Calculated properties

crystal  symmetry  functional  electron effective mass [m_0]
trigonal Ga₂YLaO₆  P3̄m1  PBE  0.37
orthorhombic SnZnPAs  I2₁2₁2₁  PBEsol  0.03
monoclinic ordered Hf₀.₅Zr₀.₅O₂  Pc  PBEsol  1.36
hexagonal ordered In₀.₅Ga₀.₅S₀.₅Se₀.₅  P6̄m2  LDA  0.12